With r2SCAN on HSE06 geometries, we obtain for V<sub>N</sub> in wurtzite GaN (charge +2, spin 1/2, about C3v symmetry, nucleus: N with 4 Ga at 1.89 to 1.98 Å, 1.89 Å from the atom with the most spin, mean of 6 alike) (remark: this charge is never the stable one) a ¹⁴N nuclear quadrupole coupling constant of 0.62 MHz and a Voronoi atomic spin population ρ of 0.026 electrons.
With r2SCAN+rVV10, we obtain for initially bare Cu(110), after adsorbing 1.4 N per nm² (0.72 nm² cell) (remark: from a provisional projection) an initial mean ICOHP of intact Cu–Cu backbonds, surface Cu later bonded to 1 added N of -0.90 eV and a mean ICOHP of the intact Cu–Cu back bonds after modification, for surface Cu bonded to 1 added N of -0.77 eV.